Compound	Symmetry	Method	Theoretical band gap Eg [eV]
Sc3SiSe2	Immm, no. 71	MS-PBEl	0.00